DFT results

[PBEsol+U] La2Ni2O5 (C2/c): electronic permittivity = 5.81, ionic permittivity = 15.7, refractive index = 2.41, birefringence = 0.134, reflectance below the gap = 0.171, electronic polarisability = 16.7 Å³ per formula unit
[DFT-r2SCAN] NaPr2OsO6 (P2_1/c, #14), for T = 300 K: lattice thermal conductivity = 3.7 W/(m K), isotopically pure lattice thermal conductivity = 3.7 W/(m K), lattice thermal conductivity in 100 nm grains = 2.5 W/(m K), lattice thermal diffusivity = 1.5 mm²/s, isochoric heat capacity = 2.51 MJ/(m³ K), heat capacity weighted anharmonic linewidth percent of frequency = 2.6